r2SCAN meta-GGA predicts that an Ag2ZnF5(001) slab in Cc, No. 9 (outermost layer F, subsurface Ag) has an E_vac − E_F of 7.16 eV.